Computed values

DFT-r2SCAN predicts that cubic Mg3MnIr2 in #227 has a Vzz at the Ir nucleus of -8.97 ×10²¹ V/m², an iridium electric field gradient (EFG) asymmetry parameter of 0.21, an Ir NQCC (absolute value) of 177 MHz and a highest Ir NQR frequency of 89.2 MHz.

r2SCAN+rVV10 predicts that Ag2PbIrCl8 in P2/m has a Vzz at the Ag nucleus of -1.89 ×10²¹ V/m², a silver electric field gradient (EFG) asymmetry parameter of 0.54, a Vzz at the Ir nucleus of -3.95 ×10²¹ V/m² and an iridium electric field gradient (EFG) asymmetry parameter of 0.16.

DFT-r2SCAN predicts that orthorhombic GdRhPt in #74 has a Vzz at the Pt nucleus of -23.8 ×10²¹ V/m² and a platinum electric field gradient (EFG) asymmetry parameter of 0.12.

DFT-r2SCAN predicts that LaPtCuGa2 in P4/nmm has a Vzz at the Pt nucleus of -4.14 ×10²¹ V/m² and a platinum electric field gradient (EFG) asymmetry parameter of 0.00.

DFT-r2SCAN gives tetragonal LaRhIrGa2 in #129 a Vzz at the Ir nucleus of -13.2 ×10²¹ V/m², an iridium electric field gradient (EFG) asymmetry parameter of 0.00, an Ir NQCC (absolute value) of 260 MHz and a highest Ir NQR frequency of 130 MHz.

DFT-r2SCAN gives Mg2Zr2NiPtZn2 in P-4m2 a Vzz at the Pt nucleus of -1.05 ×10²¹ V/m² and a platinum electric field gradient (EFG) asymmetry parameter of 0.00.

DFT-r2SCAN predicts that orthorhombic Sc2AuSi3 in #69 has a Vzz at the Au nucleus of 6.38 ×10²¹ V/m², a gold electric field gradient (EFG) asymmetry parameter of 0.23, an Au NQCC (absolute value) of 84.4 MHz and a highest Au NQR frequency of 42.6 MHz.

DFT-r2SCAN gives Cu3Au-type ScIr3 a Vzz at the Ir nucleus of -8.36 ×10²¹ V/m², an iridium electric field gradient (EFG) asymmetry parameter of 0.00, an Ir NQCC (absolute value) of 165 MHz and a highest Ir NQR frequency of 82.5 MHz.

DFT-r2SCAN predicts that tetragonal Ta2Pt9Al in #123 has a Vzz at the Ta nucleus of 2.10 ×10²¹ V/m², a Ta NQCC (absolute value) of 161 MHz and a highest Ta NQR frequency of 34.5 MHz.

DFT-r2SCAN predicts that tetragonal La2Ni3IrGe4 in #115 has a Vzz at the Ir nucleus of -7.28 ×10²¹ V/m² and an iridium electric field gradient (EFG) asymmetry parameter of 0.00.

DFT-r2SCAN gives orthorhombic Ni14IrZn in #38 a Vzz at the Ir nucleus of -2.52 ×10²¹ V/m², an iridium electric field gradient (EFG) asymmetry parameter of 1, an Ir NQCC (absolute value) of 49.7 MHz and a highest Ir NQR frequency of 28.7 MHz.

DFT-r2SCAN predicts that orthorhombic V6Cr5Ir in #71 has a Vzz at the Ir nucleus of 2.61 ×10²¹ V/m², an iridium electric field gradient (EFG) asymmetry parameter of 0.21, an Ir NQCC (absolute value) of 51.5 MHz and a highest Ir NQR frequency of 25.9 MHz.

r2SCAN+rVV10 predicts that trigonal Rb2CuIrCl6 in #164 has a Vzz at the Ir nucleus of 1.79 ×10²¹ V/m², an iridium electric field gradient (EFG) asymmetry parameter of 0.00, an Ir NQCC (absolute value) of 35.3 MHz and a highest Ir NQR frequency of 17.6 MHz.

DFT-r2SCAN gives tetragonal Zr2Pt2Ge in #127 a Vzz at the Ge nucleus of 1.28 ×10²¹ V/m², a Ge NQCC (absolute value) of 6.05 MHz and a highest Ge NQR frequency of 1.01 MHz.

r2SCAN+rVV10 gives rhombohedral Rb4HgBi2 in #166 a Vzz at the Hg nucleus of -58.9 ×10²¹ V/m², a mercury electric field gradient (EFG) asymmetry parameter of 0.00, a Hg NQCC (absolute value) of 551 MHz and a highest Hg NQR frequency of 275 MHz.

DFT-r2SCAN predicts that V6Rh5Pt in Immm has a Vzz at the Pt nucleus of 6.63 ×10²¹ V/m² and a platinum electric field gradient (EFG) asymmetry parameter of 0.17.

DFT-r2SCAN gives rhombohedral Y4RuIr2 in #166 a Vzz at the Ir nucleus of -2.23 ×10²¹ V/m² and an iridium electric field gradient (EFG) asymmetry parameter of 0.00.

DFT-r2SCAN gives tetragonal Ta2VPt in #131 a Vzz at the V nucleus of -0.35 ×10²¹ V/m².

DFT-r2SCAN gives orthorhombic LaRhIrAl5 in #44 a Vzz at the Ir nucleus of 1.74 ×10²¹ V/m², an iridium electric field gradient (EFG) asymmetry parameter of 0.31, an Ir NQCC (absolute value) of 34.3 MHz and a highest Ir NQR frequency of 17.4 MHz.

DFT-r2SCAN predicts that rhombohedral Sr3Ir2O9 in #167 has a Vzz at the Ir nucleus of 0.83 ×10²¹ V/m² and an iridium electric field gradient (EFG) asymmetry parameter of 0.00.

DFT-r2SCAN predicts that tetragonal Rh2PtIn in #139 has a Vzz at the Pt nucleus of -1.52 ×10²¹ V/m² and a platinum electric field gradient (EFG) asymmetry parameter of 0.00.

r2SCAN+rVV10 gives La8Ir3Te4S in R-3m a Vzz at the Ir nucleus of -8.77 ×10²¹ V/m², an iridium electric field gradient (EFG) asymmetry parameter of 0.14, an Ir NQCC (absolute value) of 173 MHz and a highest Ir NQR frequency of 86.8 MHz.

DFT-r2SCAN predicts that RaCaOsO6 in P312 has a Vzz at the Os nucleus of -2.50 ×10²¹ V/m², an osmium electric field gradient (EFG) asymmetry parameter of 0.00, an Os NQCC (absolute value) of 51.9 MHz and a highest Os NQR frequency of 26.0 MHz.

DFT-r2SCAN gives tetragonal Ba6InGa in #139 a Vzz at the In nucleus of -4.04 ×10²¹ V/m², an indium electric field gradient (EFG) asymmetry parameter of 0.00, an In NQCC (absolute value) of 75.4 MHz, a highest In NQR frequency of 12.6 MHz, a Vzz at the Ga nucleus of -2.99 ×10²¹ V/m² and a gallium electric field gradient (EFG) asymmetry parameter of 0.00.

r2SCAN+rVV10 gives monoclinic PtBi3 in #11 a Vzz at the Pt nucleus of -8.98 ×10²¹ V/m² and a platinum electric field gradient (EFG) asymmetry parameter of 0.70.

DFT-r2SCAN predicts that SrHgCd in P-6m2 has a Vzz at the Hg nucleus of 39.4 ×10²¹ V/m² and a mercury electric field gradient (EFG) asymmetry parameter of 0.00.

DFT-r2SCAN predicts that cubic La3Pt6Ga2 in #229 has a Vzz at the Pt nucleus of 31.2 ×10²¹ V/m² and a platinum electric field gradient (EFG) asymmetry parameter of 0.21.

r2SCAN+rVV10 predicts that TlCuHgBr4 in P21/m has a Vzz at the Hg nucleus of -32.1 ×10²¹ V/m², a mercury electric field gradient (EFG) asymmetry parameter of 0.24, a Hg NQCC (absolute value) of 300 MHz and a highest Hg NQR frequency of 152 MHz.

r2SCAN+rVV10 predicts that RbLaHgTe3 in Cmcm has a Vzz at the Hg nucleus of -14.2 ×10²¹ V/m², a mercury electric field gradient (EFG) asymmetry parameter of 0.43, a Hg NQCC (absolute value) of 133 MHz and a highest Hg NQR frequency of 68.4 MHz.

DFT-r2SCAN gives NiPtGe2 in Pmn21 a Vzz at the Pt nucleus of 8.47 ×10²¹ V/m² and a platinum electric field gradient (EFG) asymmetry parameter of 0.62.

DFT-r2SCAN predicts that orthorhombic MoPdPt in #59 has a Vzz at the Pt nucleus of -4.10 ×10²¹ V/m² and a platinum electric field gradient (EFG) asymmetry parameter of 0.86.

r2SCAN+U gives monoclinic CuAu2F8 in #14 a Vzz at the Au nucleus of -28.2 ×10²¹ V/m² and a gold electric field gradient (EFG) asymmetry parameter of 0.12.